Q: What does HSE06+D3 give for monoclinic CsSbO$_2$ in P2$_1$/m?
A: The formation energy is -1.50 eV/atom.

Q: What does r²SCAN give for trigonal Ti$_2$CCl$_2$ in P-3m1?
A: The formation energy is -1.60 eV/atom.

Task: estimate the r²SCAN+rVV10 result for monoclinic Sr$_6$Pb$_2$SnSe$_9$ in Cm.
Answer: formation energy -1.78 eV/atom

Q: What does GGA-PBEsol give for YbNiGeH in P4/nmm?
A: The formation energy is -0.68 eV/atom.

Task: estimate the r²SCAN result for trigonal Li$_2$BaW$_2$O$_8$ in P-3.
Answer: formation energy -2.59 eV/atom

Task: estimate the r²SCAN+rVV10 result for tetragonal TiNb$_3$Hg in I4mm.
Answer: formation energy -0.01 eV/atom

Task: estimate the r²SCAN result for Th2GeAs in P4/mmm.
Answer: formation energy -1.28 eV/atom

Q: What does r²SCAN give for Li2PtGa2 in R-3m?
A: The formation energy is -0.67 eV/atom.